- C_i near SiO<sub>2</sub> on polar-face 4H-SiC (model 3), 1.3 Å into the amorphous SiO<sub>2</sub> from interface 1, the Si face, (0001), of 4H-SiC against SiO<sub>2</sub>, bonded to 1 O + 1 Si at charge +2, bonded to 1 O + 2 Si at charge -2: HSE (remark: one site in one model; shallow levels aren't counted; includes a wider rearrangement of the stack) stable charge state q at E<sub>F</sub> = E<sub>V</sub> (4H-SiC) 1 e, equilibrium charge state at E<sub>F</sub> = E<sub>C</sub> in 4H-SiC -1 e